Simulation summary

the reaction Cu(hfac)2* → Cu(CF3C(O)CC(CF3)O)(hfac)* + H* on Al-terminated θ-CuAl2(001) precovered with 0.5 hfac per nm² (1.83 nm² cell, hfac: hexafluoroacetylacetonate) was studied in optB88-vdW//rev-vdW-DF2 (remark: the same calculation in rev-vdW-DF2 missed its lab check on clean surfaces' barriers; an adsorbed state may be short-lived; it may split as it lands; the surface itself rearranges), where its reaction barrier measured from the adsorbed reactant equals 2.43 eV. A freestanding (110) thin film (t = 0.68 nm) of Ir (iridium) (Fm-3m) (slab of 5 atomic layers, ordered H adlayer (9.5 atoms/nm²) on the top surface) was studied in DFT-r2SCAN (remark: magnetic here, unlike the bulk, perhaps spuriously; functionals differ widely on its moments), where its N(E_F) per atom of the conductor equals 1.48 states/(eV atom). A Mo_Al center in alpha-alumina (R-3c) (defect charge of +3) was studied in r2SCAN + T-matrix (remark: not checked against measurements; the defect's scattering is probably a little low; a weak resonance can come from the cell's size), where its phonon-scattering resonance frequency f_res equals 4.1 THz. the V atom adsorbed on the Al-terminated (101) surface of D0_22 Al3V (most stable termination, unreconstructed) was studied in r2SCAN + transition-state theory with r2SCAN vibrations (remark: this method missed its lab check on pure metals' adatoms; its lowest form is V on Al's site plus Al adatom; uses lower magnetic states in which it wasn't relaxed; this ideal face wouldn't be stable in equilibrium), where its log₁₀(D_∥ / cm² s⁻¹) of the defect at 300 °C, parallel to [010] equals -14.9, its base-10 logarithm of the surface mass-transport coefficient δD in cm³ s⁻¹ in the [010] direction at 100 °C, stoichiometric material equals -32.4, its base-10 logarithm of the surface mass-transport coefficient δD in cm³ s⁻¹ in the [010] direction at 300 °C, stoichiometric material equals -24.7 and its base-10 logarithm of the surface mass-transport coefficient δD in cm³ s⁻¹ in the [010] direction at 400 °C, stoichiometric material equals -22.5. The reaction MoO2Cl2 → MoOCl2* + O* at a full inhibitor layer of ethanol (bound by EtOH → C2H5O* + ½ H2; 5.9 per nm²) on bare Mo(110) (1.54 nm² cell, gas at 10 Pa) was studied in transition-state theory on optB88-vdW//r2SCAN+rVV10 (remark: not checked against measurements; from a constrained structure, not a true saddle; the adsorbed precursor is ionized, so this holds only at about one per cell; the inhibitors move aside, over an unknown barrier; the rate leaves out the wait in a deeper state, so may be far too fast; the top may be a constrained point on the way into the layer; with estimated vibrations), where its log10 of the first-order rate constant for reaction of the adsorbed species, in s⁻¹, at 400 °C equals 9.0. the bcc Mo(110) / C11b Re2Al(103) junction (bottom-up, matched 6:2 in-plane cells, ≤ 2.8% lattice strain, aligned close-packed directions) was studied in DFT-r2SCAN (remark: an idealized interface), where its σ_Bader(Mo, bottom) equals 0.9 e/nm² and its net Bader charge per unit area of the upper Re2Al equals -0.9 e/nm². Within r2SCAN ΔSCF on r2SCAN+rVV10 geometries, a C atom (bonded to 2 H and C, and to O of the surface) of intact adsorbed C2H4 on am-InGaZnO4 with a surface OH concentration of 6.9 per nm² (adsorbed at a surface density of 0.86 × 10¹⁴ per cm²) (remark: its lab check passed, but had no case like this; one small patch, and a learned potential made the glass; the surface is metastable, as it has a lower form; a bond of the surface opens) is found to have a BE(C 1s) relative to E_vac of the surface prior to adsorption (single-line experimental calibration) of 291.07 eV. Tris(dimethylamino)silane adsorbed on a full inhibitor layer of (dimethylamino)trimethylsilane (bound by SiMe3(NMe2) → SiC5H14N* + ½ H2; 2.0 per nm²), less one molecule per cell, on bare W(110) (1.48 nm² cell) was studied in optB88-vdW//r2SCAN+rVV10 (remark: not checked against measurements), where its adsorption energy of the intact molecule, negative when bound equals -1.41 eV. polar Pca2₁ ZrO2 containing Dy on 6.25% of cation sites together with compensating O-site vacancies on 1.56% of O sites (fully relaxed, single Zr30Dy2O63 SQS) was studied in DFT-HSE06 (remark: not checked against measurements), where its tr(ε_∞)/3 equals 4.61. Within r2SCAN+rVV10, a surface O atom (bonded to Si, and to Si of the adsorbate; 0.4 Å below the adsorbate-free surface's top heavy atom) beside the adsorbed product of the step O-H* + SiH2(NHtBu)2 → O-SiH2(NHtBu)* + tBuNH2 on am-SiO2 with a surface OH concentration of 4.1 per nm² (adsorbed at a surface density of 0.69 × 10¹⁴ per cm²) (remark: one small patch, and a learned potential made the glass; the surface is metastable, as it has a lower form; the product may have lower forms) is found to have a bonded O–Si distance of 1.61 Å and an O–Si(ads) bond length of 1.64 Å. Within scalar-relativistic r2SCAN, an isolated pair of neutral Al atoms (lowest electronic state found, spin-unrestricted) is found to have a number of unpaired electrons (n_α − n_β) at r = 0.5 Å of 0.00, a number of unpaired electrons (n_α − n_β) at r = 0.6 Å of 0.00, a number of unpaired electrons (n_α − n_β) at r = 0.7 Å of 2, a number of unpaired electrons (n_α − n_β) at r = 0.8 Å of 2, a number of unpaired electrons (n_α − n_β) at r = 0.9 Å of 2 and a number of unpaired electrons (n_α − n_β) at r = 1 Å of 2. Within CCSD(T)//ωB97X-D3(BJ), the gas-phase dissociative ionization e⁻ + ReO3Me → ReO3⁺ + CH3 + 2 e⁻ (remark: not checked against measurements) is found to have a minimum energy thermochemically required for the reaction at 0 K of 13.83 eV.